First-principles data

Compound	System	Functional	Remark	Result
clean α-quartz SiO₂(0001) with its dangling bonds closed by Si-O-Si linkages	reaction H2O → OH* + H* (dissociative adsorption), 1.44 nm² surface cell	HSE06-D3(BJ)//r²SCAN+rVV10 with a CCSD(T) cluster correction	r2SCAN+rVV10 missed its lab check on barriers; may be largely strain; the products lie above the transition state; the saddle covers only part of the step	intrinsic activation energy (adsorbed state to transition state) 1.77 eV; transition state energy ETS referenced to the non-interacting reactants 1.59 eV
Si(111):H with one H per top Si	etch step H2O2(g) → H2O (near the surface, with no covalent bond to it) + O (on its neighbour Si and the site's own Si), with the surface's Si-Si (the named bond) parted (the first reaction of H2O2 near the Si-Si back bond of (*Si)2Si(OH)2; once the site has reacted with 1 H2O), surface unit cell of 1.15 nm²	r²SCAN+rVV10	this method missed its lab check on barriers; another bond may react more easily	barrier height measured from the adsorbed state 0.64 eV; apparent activation barrier relative to the separated reactants 0.12 eV; reverse reaction barrier 5.67 eV
otherwise clean Si(001)-(2×1) with a Ge top layer	reaction Cl* + H* → HCl(g) (recombinative desorption) at neighbouring atoms of two dimers in one row (Ge-Cl and Ge-H), surface cell area 2.36 nm²	rev-vdW-DF2//r²SCAN+rVV10	r2SCAN+rVV10 missed its lab check on barriers	barrier height 1.11 eV; reverse activation barrier measured from the adsorbed final state 0.01 eV; overall reaction barrier, maximum energy rise from any state to a subsequent state, including product desorption 1.50 eV